Calculated properties

According to DFT (PBEsol), substitutional oxygen on the fluorine site in KPF6 in #148 (8.33% O-doped) has a cell spin magnetic moment of 1 μ_B and a largest on-site spin moment of 0.693 μ_B. According to HISS, GdCuOSe in #129 has a theoretical bandgap of 3.08 eV. According to DFT (r2SCAN), the neutral nickel self-interstitial in Pt3NiAl5 in #156 (36-atom cell, chemical potentials of the pure elements) has a formation energy of -1.09 eV. According to PBEsol+DMFT, Nb3Pd2Al3 in #189 has a largest long-lived d-shell local moment in the paramagnetic state of 0.129 μ_B, a largest instantaneous d-shell moment m_inst of 1.765 μ_B and a quasiparticle mass enhancement factor m*/mb of 1.104.